DFT results

KNaMn2Fe2As4 [Cmm2] was studied in PBE (remark: doubtful: it includes the strain energy of another functional's geometry), where its enthalpy of mixing ΔH<sub>mix</sub> from the Cmme end members KMnFeAs<sub>2</sub> and NaMnFeAs<sub>2</sub> equals 8.909 meV atom⁻¹.